DFT results

[r2SCAN+rVV10 shifted to the HSE06 gap] orthorhombic Cs2O2 in Immm: optical absorption edge at 1 μm⁻¹ (direct transitions only) = 3.69 eV, theoretical energy difference ΔE (absorption onset minus band gap) = 0.46 eV, optical absorption edge at 10 μm⁻¹ (direct transitions only) = 4.38 eV, direct absorption coefficient at 589 nm = 0.00 per μm, ideal solar conversion efficiency of a 0.5 micron thick PV cell without phonon-assisted absorption = 1.2 %
[r2SCAN shifted to the HSE06 gap] Rb3NpO4 in P2/c: optical absorption edge at 1 μm⁻¹ (direct transitions only) = 3.05 eV, theoretical energy difference ΔE (absorption onset minus band gap) = 0.02 eV, optical absorption edge at 10 μm⁻¹ (direct transitions only) = 3.54 eV, direct absorption coefficient at 589 nm = 0.00 per μm, ideal solar conversion efficiency of a 0.5 micron thick PV cell without phonon-assisted absorption = 3.5 %
[r2SCAN+rVV10 shifted to the HSE06 gap] tetragonal FrHSe in I4/m: optical absorption edge at 1 μm⁻¹ (direct transitions only) = 3.81 eV, theoretical energy difference ΔE (absorption onset minus band gap) = 0.09 eV, optical absorption edge at 10 μm⁻¹ (direct transitions only) = 4.33 eV, direct absorption coefficient at 589 nm = 0.00 per μm, ideal solar conversion efficiency of a 0.5 micron thick PV cell without phonon-assisted absorption = 0.3 %
[r2SCAN+rVV10 shifted to the HSE06 gap] triclinic C28H36S2 in P-1: optical absorption edge at 1 μm⁻¹ (direct transitions only) = 3.39 eV, theoretical energy difference ΔE (absorption onset minus band gap) = 0.03 eV, optical absorption edge at 10 μm⁻¹ (direct transitions only) = 3.40 eV, direct absorption coefficient at 589 nm = 0.00 per μm, ideal solar conversion efficiency of a 0.5 micron thick PV cell without phonon-assisted absorption = 1.7 %
[r2SCAN shifted to the HSE06 gap] trigonal NaO4STl in P31c: optical absorption edge at 1 μm⁻¹ (direct transitions only) = 5.88 eV, theoretical energy difference ΔE (absorption onset minus band gap) = 0.26 eV, optical absorption edge at 10 μm⁻¹ (direct transitions only) = 6.17 eV, direct absorption coefficient at 589 nm = 0.00 per μm, ideal solar conversion efficiency of a 0.5 micron thick PV cell without phonon-assisted absorption = 0.0 %
[r2SCAN+rVV10 shifted to the HSE06 gap] monoclinic Br4InKZn in P21/m: optical absorption edge at 1 μm⁻¹ (direct transitions only) = 4.23 eV, theoretical energy difference ΔE (absorption onset minus band gap) = 0.25 eV, optical absorption edge at 10 μm⁻¹ (direct transitions only) = 4.45 eV, direct absorption coefficient at 589 nm = 0.00 per μm, ideal solar conversion efficiency of a 0.5 micron thick PV cell without phonon-assisted absorption = 0.0 %
[r2SCAN+rVV10 shifted to the HSE06 gap] triclinic C20H18B2N2O12 in P-1: optical absorption edge at 1 μm⁻¹ (direct transitions only) = 4.26 eV, theoretical energy difference ΔE (absorption onset minus band gap) = 0.13 eV, optical absorption edge at 10 μm⁻¹ (direct transitions only) = 4.33 eV, direct absorption coefficient at 589 nm = 0.00 per μm, ideal solar conversion efficiency of a 0.5 micron thick PV cell without phonon-assisted absorption = 0.0 %
[r2SCAN+rVV10 shifted to the HSE06 gap] triclinic C18H16N2O2 in P-1: optical absorption edge at 1 μm⁻¹ (direct transitions only) = 3.03 eV, theoretical energy difference ΔE (absorption onset minus band gap) = 0.05 eV, optical absorption edge at 10 μm⁻¹ (direct transitions only) = 3.38 eV, direct absorption coefficient at 589 nm = 0.00 per μm, ideal solar conversion efficiency of a 0.5 micron thick PV cell without phonon-assisted absorption = 3.9 %
[r2SCAN shifted to the HSE06 gap] monoclinic Ca4FNa2NbO17Si4Zr in P21: optical absorption edge at 1 μm⁻¹ (direct transitions only) = 6.02 eV, theoretical energy difference ΔE (absorption onset minus band gap) = 0.29 eV, optical absorption edge at 10 μm⁻¹ (direct transitions only) = 6.37 eV, direct absorption coefficient at 589 nm = 0.00 per μm, ideal solar conversion efficiency of a 0.5 micron thick PV cell without phonon-assisted absorption = 0.0 %
[r2SCAN shifted to the HSE06 gap] FrRb5F6 in C2/m: optical absorption edge at 1 μm⁻¹ (direct transitions only) = 7.39 eV, theoretical energy difference ΔE (absorption onset minus band gap) = 0.21 eV, optical absorption edge at 10 μm⁻¹ (direct transitions only) = 8.40 eV, direct absorption coefficient at 589 nm = 0.00 per μm, ideal solar conversion efficiency of a 0.5 micron thick PV cell without phonon-assisted absorption = 0.0 %
[r2SCAN+rVV10 shifted to the HSE06 gap] triclinic C10H22PPt in P-1: optical absorption edge at 1 μm⁻¹ (direct transitions only) = 4.07 eV, theoretical energy difference ΔE (absorption onset minus band gap) = 0.03 eV, optical absorption edge at 10 μm⁻¹ (direct transitions only) = 4.07 eV, direct absorption coefficient at 589 nm = 0.00 per μm, ideal solar conversion efficiency of a 0.5 micron thick PV cell without phonon-assisted absorption = 0.0 %
[r2SCAN+U shifted to the HSE06 gap] monoclinic F6LuV in C2/m: optical absorption edge at 1 μm⁻¹ (direct transitions only) = 3.77 eV, theoretical energy difference ΔE (absorption onset minus band gap) = 0.21 eV, optical absorption edge at 10 μm⁻¹ (direct transitions only) = 7.66 eV, direct absorption coefficient at 589 nm = 0.00 per μm, ideal solar conversion efficiency of a 0.5 micron thick PV cell without phonon-assisted absorption = 0.3 %
[r2SCAN shifted to the HSE06 gap] Sr3ScIrO6 in R-3c: optical absorption edge at 1 μm⁻¹ (direct transitions only) = 3.92 eV, theoretical energy difference ΔE (absorption onset minus band gap) = 0.00 eV, optical absorption edge at 10 μm⁻¹ (direct transitions only) = 4.35 eV, direct absorption coefficient at 589 nm = 0.00 per μm, ideal solar conversion efficiency of a 0.5 micron thick PV cell without phonon-assisted absorption = 0.1 %
[r2SCAN shifted to the HSE06 gap + spin-orbit coupling] triclinic Al2O12PbSe4 in P1: optical absorption edge at 1 μm⁻¹ (direct transitions only) = 4.91 eV, theoretical energy difference ΔE (absorption onset minus band gap) = 0.05 eV, optical absorption edge at 10 μm⁻¹ (direct transitions only) = 5.09 eV, direct absorption coefficient at 589 nm = 0.00 per μm, ideal solar conversion efficiency of a 0.5 micron thick PV cell without phonon-assisted absorption = 0.0 %
[r2SCAN shifted to the HSE06 gap] Pb2ZrTiO6 in R3m: optical absorption edge at 1 μm⁻¹ (direct transitions only) = 3.97 eV, theoretical energy difference ΔE (absorption onset minus band gap) = 0.09 eV, optical absorption edge at 10 μm⁻¹ (direct transitions only) = 4.54 eV, direct absorption coefficient at 589 nm = 0.00 per μm, ideal solar conversion efficiency of a 0.5 micron thick PV cell without phonon-assisted absorption = 0.0 %
[r2SCAN shifted to the HSE06 gap] Sr2SnF8 in C2/m: optical absorption edge at 1 μm⁻¹ (direct transitions only) = 7.11 eV, theoretical energy difference ΔE (absorption onset minus band gap) = 0.26 eV, optical absorption edge at 10 μm⁻¹ (direct transitions only) = 8.69 eV, direct absorption coefficient at 589 nm = 0.00 per μm, ideal solar conversion efficiency of a 0.5 micron thick PV cell without phonon-assisted absorption = 0.0 %